Substitutional hydrogen on the nitrogen site (H_N) in 2H-aluminium nitride (charge state +2) was studied in GGA-PBEsol, where its distance from H to Al (the 3 nearest Al) equals 2.02 Å, its stretching force constant between H and Al (the 3 nearest Al) equals -0.5 eV/Å², its distance from H to Al (the 4th nearest Al) equals 2.54 Å and its stretching force constant between H and Al (the 4th nearest Al) equals -0.9 eV/Å².